Computed values

* the gas-phase dissociation Ru(allyl)Br(CO) → Ru(allyl)(CO) + Br: PBE0-D3(BJ)//ωB97X-D3(BJ) (remark: not checked against measurements) bond dissociation energy D_0 3.47 eV
* gaseous triethylantimony (SbEt3), C atom (bonded to 3 H and C; one of 3 alike), isolated molecule: r2SCAN+rVV10 carbon–hydrogen bond length 1.09 Å, carbon–carbon bond length 1.52 Å